Simulation summary

Crystal, Symmetry, Case, Method, Remark, Result
clean α-Al2O3(0001), -, "Cl atom (bonded to Al of the surface) of intact adsorbed SiH3Cl, coverage 0.73 × 10¹⁴ cm⁻²", r2SCAN ΔSCF on r2SCAN+rVV10 geometries, "its lab check passed, but had no case like this; partly dissociated, with a bond stretched by over 18%; at best metastable, as a reacted form is lower; a bond of the surface opens", "core-level Cl 2p3/2 binding energy (from the vacuum level of the adsorbate-free surface, calibrated to one measured line) 204.43 eV"
O vacancy in the vicinity of the a-SiO2/a-Y2O3 interface, -, "a-Y2O3 side, 0.7 Å from interface 1, local coordination 1 Si + 3 Y, Fermi level at the valence band maximum of a-Y2O3, O2 molecule reference", hybrid DFT (HSE06), one site in one model; not checked against measurements, formation energy (charge 0) 5.96 eV
zinc-blende Si0.5Ge0.5, No. 216, "Y at the Si position, an ordered alloy, charge 0, spin 1/2, about Cs symmetry, nucleus: Ge with 3 Si at 2.37 to 2.39 Å and 1 Y at 2.82 Å, part of the defect and with the most spin", PBEsol on HSE06 geometries, sensitive to the k-mesh, net spin on the atom (in its Voronoi cell) 0.155 electrons
"Si(110), with one H on each top Si atom", -, "ordered monolayer of the alkyne C6H10 (Si-H* + R-C≡CH → Si-CH=CHR*, R = butyl)", r2SCAN+rVV10 on rev-vdW-DF2 geometries, "not checked against measurements; a small difference, which magnifies errors", "reaction energy per added molecule (on going from 3.19 to 4.79 per nm², negative if favourable) -2.2 eV"
an O dangling bond (backed by one Si) with added H near the interface of amorphous SiO2 on monolayer MoS2, -, 1.5 Å into the amorphous SiO2 from interface 1, HSE06+D3(BJ), one site in one model; a lower structure may be missing; this method missed its lab check, binding energy (positive if bound) relative to interstitial H 5.1 Å into the amorphous SiO2 (Fermi level at the VBM of monolayer MoS2) 3.00 eV; binding energy (positive if bound) relative to interstitial H 5.1 Å into the amorphous SiO2 (Fermi level at mid-gap of monolayer MoS2) 3.00 eV; binding energy (positive if bound) relative to interstitial H 5.1 Å into the amorphous SiO2 (Fermi level at the CBM of monolayer MoS2) 2.54 eV
"isolated Al adatom on fully H-terminated diamond(111), one H per top C atom", -, -, DFT-PBEsol, the same calculation in r2SCAN+rVV10 missed its lab check on barriers; a lower point lies beside this saddle, hopping diffusion barrier in the easiest direction 0.013 eV
W at the Σ5 (001) twist grain boundary in fcc Ir, -, 1.35 solute atoms per nm², DFT (r2SCAN), this method missed its lab check, segregation energy from its most stable site in bulk Ir (negative if bound) (most stable site) -0.21 eV
hexagonal ZnO (P63mc) with Ge substituting for 6.25% of the Zn atoms (2.6×10²¹ cm⁻³), -, "periodic array of neutral dopants, undoped r2SCAN lattice, site symmetry m, no SOC", DFT (r2SCAN), not checked against measurements, shift on doping of the fourth-lowest level into which the valence band edge splits 0.199 eV; spectral weight of the fourth-lowest level into which the valence band edge splits 10 %